m-hafnium oxide, Hᵢ-Oᵢ associate, N↑ − N↓ equivalent to 1 μB at q = -2 and 0 μB at q = -3, higher-lying local minimum at q = -3
functional: HISS
remark: one charge is never the lowest (negative U); the pair isn't bound at some charges
ΔQ (-2/-3): 9.98 amu^½ Å
largest atomic displacement between the -2 and -3 charge states: 1.01 Å